DFT results

| Compound | System | Method | Remark | Reaction energy of the ligand's uptake [eV] |
|---|---|---|---|---|
| amorphous HfO2 with 6.7 F per nm² | reaction Hf(HCOO)3* + F* + HCOOH(g) → Hf(HCOO)4* + HF(g) at a top Hf atom (originally bonded to 5 F and 1 O), 1.19 nm² cell | rev-vdW-DF2//r2SCAN+rVV10 | not checked against measurements; a state may be metastable; one patch of a glass that a learned potential made; the surface is metastable, as it has a lower form | 0.27 |